DFT results

monoclinic NiP2O6 in C2/c (at 600 K) was studied in r2SCAN+U, where its phonon frequency at 50% of cumulative κ_lat (grain size 100 nm) equals 64 cm^-1 and its phonon frequency at 90% of cumulative κ_lat (grain size 100 nm) equals 288 cm^-1. Within r2SCAN+rVV10, Cs2NaScP2 in Ibam (at 600 K) is found to have a phonon frequency at 50% of cumulative κ_lat (grain size 100 nm) of 45 cm^-1 and a phonon frequency at 90% of cumulative κ_lat (grain size 100 nm) of 174 cm^-1. monoclinic NaTmS2O8 in P2_1/m (at 300 K) was studied in r2SCAN, where its phonon frequency at 50% of cumulative κ_lat (grain size 100 nm) equals 59 cm^-1 and its phonon frequency at 90% of cumulative κ_lat (grain size 100 nm) equals 263 cm^-1. Within r2SCAN, SrSc2O4 in Fd-3m (at 300 K) is found to have a phonon frequency at 50% of cumulative κ_lat (grain size 100 nm) of 89 cm^-1 and a phonon frequency at 90% of cumulative κ_lat (grain size 100 nm) of 256 cm^-1. monoclinic Cd2OS in Cm (at 300 K) was studied in r2SCAN, where its phonon frequency at 50% of cumulative κ_lat (grain size 100 nm) equals 53 cm^-1 and its phonon frequency at 90% of cumulative κ_lat (grain size 100 nm) equals 129 cm^-1. Within r2SCAN, Y2IrO6 in P21/c (at 300 K) is found to have a phonon frequency at 50% of cumulative κ_lat (grain size 100 nm) of 60 cm^-1 and a phonon frequency at 90% of cumulative κ_lat (grain size 100 nm) of 190 cm^-1. Within r2SCAN+rVV10, monoclinic AlAgCl5 in C2/c (at 300 K) is found to have a phonon frequency at 50% of cumulative κ_lat (grain size 100 nm) of 36 cm^-1 and a phonon frequency at 90% of cumulative κ_lat (grain size 100 nm) of 217 cm^-1. Within r2SCAN, ErAsSe in Pnma (at 600 K) is found to have a phonon frequency at 50% of cumulative κ_lat (grain size 100 nm) of 83 cm^-1 and a phonon frequency at 90% of cumulative κ_lat (grain size 100 nm) of 149 cm^-1. Within r2SCAN+U, MnInGaO4 in Imma (at 600 K) is found to have a phonon frequency at 50% of cumulative κ_lat (grain size 100 nm) of 82 cm^-1 and a phonon frequency at 90% of cumulative κ_lat (grain size 100 nm) of 234 cm^-1. monoclinic BaNaBO3 in C2/m (at 300 K) was studied in r2SCAN, where its phonon frequency at 50% of cumulative κ_lat (grain size 100 nm) equals 64 cm^-1 and its phonon frequency at 90% of cumulative κ_lat (grain size 100 nm) equals 241 cm^-1. P2TeO7 in P-1 (at 600 K) was studied in r2SCAN+rVV10, where its phonon frequency at 50% of cumulative κ_lat (grain size 100 nm) equals 66 cm^-1 and its phonon frequency at 90% of cumulative κ_lat (grain size 100 nm) equals 487 cm^-1. cubic Pd3TlO4 in Fm-3m (at 600 K) was studied in r2SCAN, where its phonon frequency at 50% of cumulative κ_lat (grain size 100 nm) equals 106 cm^-1 and its phonon frequency at 90% of cumulative κ_lat (grain size 100 nm) equals 406 cm^-1. tetragonal AlZnBS4 in I-4 (at 600 K) was studied in r2SCAN, where its phonon frequency at 50% of cumulative κ_lat (grain size 100 nm) equals 69 cm^-1 and its phonon frequency at 90% of cumulative κ_lat (grain size 100 nm) equals 142 cm^-1. Within r2SCAN, hexagonal Sr3CoC3N3 in P6_3/m (at 300 K) is found to have a phonon frequency at 50% of cumulative κ_lat (grain size 100 nm) of 60 cm^-1 and a phonon frequency at 90% of cumulative κ_lat (grain size 100 nm) of 126 cm^-1. Within r2SCAN, cubic AlRhRuTi in F-43m (at 600 K) is found to have a phonon frequency at 50% of cumulative κ_lat (grain size 100 nm) of 146 cm^-1 and a phonon frequency at 90% of cumulative κ_lat (grain size 100 nm) of 264 cm^-1. Within r2SCAN+rVV10, orthorhombic Bi2MgCaSr in Cmc2_1 (at 300 K) is found to have a phonon frequency at 50% of cumulative κ_lat (grain size 100 nm) of 45 cm^-1 and a phonon frequency at 90% of cumulative κ_lat (grain size 100 nm) of 117 cm^-1. Within r2SCAN, orthorhombic ZnCaSrP2 in Cmc2_1 (at 600 K) is found to have a phonon frequency at 50% of cumulative κ_lat (grain size 100 nm) of 62 cm^-1 and a phonon frequency at 90% of cumulative κ_lat (grain size 100 nm) of 148 cm^-1. Within r2SCAN+U, monoclinic FeTi2O10P2 in P2_1/c (at 300 K) is found to have a phonon frequency at 50% of cumulative κ_lat (grain size 100 nm) of 83 cm^-1 and a phonon frequency at 90% of cumulative κ_lat (grain size 100 nm) of 337 cm^-1. trigonal Pr2O2Se in P-3m1 (at 600 K) was studied in r2SCAN, where its phonon frequency at 50% of cumulative κ_lat (grain size 100 nm) equals 85 cm^-1 and its phonon frequency at 90% of cumulative κ_lat (grain size 100 nm) equals 135 cm^-1. Within r2SCAN, tetragonal Mg2SmH7 in P4_12_12 (at 300 K) is found to have a phonon frequency at 50% of cumulative κ_lat (grain size 100 nm) of 80 cm^-1 and a phonon frequency at 90% of cumulative κ_lat (grain size 100 nm) of 335 cm^-1. tetragonal BiCa4AsO in I4mm (at 600 K) was studied in r2SCAN, where its phonon frequency at 50% of cumulative κ_lat (grain size 100 nm) equals 54 cm^-1 and its phonon frequency at 90% of cumulative κ_lat (grain size 100 nm) equals 257 cm^-1. orthorhombic MgBaSi in Pnma (at 300 K) was studied in r2SCAN, where its phonon frequency at 50% of cumulative κ_lat (grain size 100 nm) equals 51 cm^-1 and its phonon frequency at 90% of cumulative κ_lat (grain size 100 nm) equals 173 cm^-1. Within r2SCAN+rVV10, Ca3P2 in Ia-3 (at 300 K) is found to have a phonon frequency at 50% of cumulative κ_lat (grain size 100 nm) of 67 cm^-1 and a phonon frequency at 90% of cumulative κ_lat (grain size 100 nm) of 180 cm^-1. Within r2SCAN, monoclinic MoYN3 in P2_1/m (at 300 K) is found to have a phonon frequency at 50% of cumulative κ_lat (grain size 100 nm) of 100 cm^-1 and a phonon frequency at 90% of cumulative κ_lat (grain size 100 nm) of 207 cm^-1.